Simulation summary

Q: What does r2SCAN+rVV10 give for the removal of one surface atom as SiCl2(g) on clean p(2×2)-reconstructed Si(100) surface with asymmetric (buckled) dimers after uptake of 6.8 Cl atoms/nm² (periodic surface cell, 1.18 nm² in area) (remark: not checked against measurements; an upper bound)?
A: The energy cost of removal at the easiest site found, with any ligands abstracted from the surface is 5.60 eV.

Q: What does scalar-relativistic LDA give for an isolated pair of neutral Y and Hg atoms (lowest electronic state found, spin-unrestricted) (remark: unlike r2SCAN's)?
A: The net unpaired electron count at an internuclear distance of 0.7 Å is 1 and the net unpaired electron count at an internuclear distance of 2.4 Å is 1.

Task: estimate the ωB97M-V//r2SCAN+rVV10 result for CH₄ adsorbed on a clean amorphous InGaZnO₄ surface (molecular adsorbate, areal density 0.86 nm⁻²) (remark: not checked against measurements; one small patch, and a learned potential made the glass).
Answer: binding energy to the surface (negative if bound) -0.39 eV

Task: estimate the GGA-PBEsol result for the solute Al on the (0001) surface of Ru in P63/mmc (unreconstructed, with the B step (close-packed, with a triangular microfacet), on the vicinal (01-19) surface with terraces 10.5 Å wide on average, between A and B steps in turn, one Al per 8.1 Å of step, with Al attached to the step as an adatom) (remark: converged only to about 0.04 eV).
Answer: work function change relative to the clean surface -0.03 eV